formula & case & functional & remark & result \\
\hline
(110)-cut slab of B1-GaN (Fm-3m) with 9 cationic layers and vacuum on both sides & bare & r2SCAN+rVV10 & not checked against measurements; it may have no barrier to the lower form; only metastable & effective coordination number in cation layer 1 (counted from the surface, mean of both faces) 3.9; effective coordination number in cation layer 2 (counted from the surface, mean of both faces) 5.6; effective coordination number in cation layer 3 (counted from the surface, mean of both faces) 5.9; effective coordination number in cation layer 4 (counted from the surface, mean of both faces) 6.0; effective coordination number in cation layer 5 (counted from the surface, mean of both faces) 6.0 \\
substrate-free Hf0.5Zr0.5O2 film with a thickness of 8 cation layers, cut parallel to the (101) plane of the polar Pca21 crystal & polar axis c, Hf and Zr in alternate planes, with 3 HF taken up on each face per 37 Å² cell & r2SCAN+rVV10 & not checked against measurements; it may have no barrier to the lower form; only metastable & effective coordination number in cation layer 1 (counted from the polarization's positive face) 6.1; effective coordination number in cation layer 2 (counted from the polarization's positive face) 6.5; effective coordination number in cation layer 3 (counted from the polarization's positive face) 6.5; effective coordination number in cation layer 4 (counted from the polarization's positive face) 6.4; effective coordination number in cation layer 5 (counted from the polarization's positive face) 6.5; effective coordination number in cation layer 6 (counted from the polarization's positive face) 6.4 \\